| Crystal | Space group | Case | Theory | Result |
|---|---|---|---|---|
| MgSc3O | Pm-3m | - | optB88-vdW | density of states within about 0.2 eV of the Fermi energy 0.551 states/eV per atom; arithmetic mean of the Voigt and Reuss shear moduli 59.53 GPa; modulus of elasticity (Hill average) 145.4 GPa; C11 149.6 GPa; C12 55.57 GPa; C44 69.70 GPa |
| SrCuBi | I41md | - | r2SCAN | density of states within about 0.2 eV of the Fermi energy 0.200 states/eV per atom |
| Ca6InGaO2 | Fm-3m | - | WC | density of states within about 0.2 eV of the Fermi energy 0.736 states/eV per atom |
| Nb4B2SnTe | P-6m2 | -2.4% uniaxial strain along [11-20] | r2SCAN | density of states within about 0.2 eV of the Fermi energy 0.407 states/eV per atom; strain energy 5.878 meV atom⁻¹; stress along the uniaxial loading direction (positive for tension) -4.806 GPa |
| Ni6Zn2C | Fm-3m | - | HSE06 | density of states within about 0.2 eV of the Fermi energy 0.098 states/eV per atom; arithmetic mean of the Voigt and Reuss shear moduli 84.74 GPa; modulus of elasticity (Hill average) 221.7 GPa; C11 269.7 GPa; C12 154.4 GPa; C44 109.8 GPa |
| Pt2CuZn | Cmmm | - | HSE12s | density of states within about 0.2 eV of the Fermi energy 0.256 states/eV per atom; average Fermi velocity 9.805 10⁵ m/s |
| Pd2AuSn2 | P-3m1 | - | r²SCAN+SOC | density of states within about 0.2 eV of the Fermi energy 0.291 states/eV per atom |
| CaAg2As2 | I4/mmm | - | WC | density of states within about 0.2 eV of the Fermi energy 0.368 states/eV per atom |